Computed values

Compound & Space group & Case & Theory & Remark & Result \\
\hline
Si(110) with adsorbed H covering the rest of the surface & - & band of the bend of GeH bonded to Ge and two Si (2 modes per cell) at the reacting site after the step SiH2Cl2(g) → SiHCl2* + H* (at two bonded surface atoms (bare Ge and bare Ge)), computational cell 1.3 nm² in area & GGA-PBEsol & the product may have lower forms & harmonic vibrational frequency (intensity-weighted average) 549 cm^-1 \\
alpha-quartz SiO2 & #154 & O self-interstitial, charge 0, C1 symmetry, local vibrational mode: the 2nd highest of 2, mainly a stretch of Si-O, in a phonon gap & PBEsol at r2SCAN's lattice & its lab check passed, but had no case like this; may lie within the host's longitudinal optical band & ω_harm 874 cm^-1 \\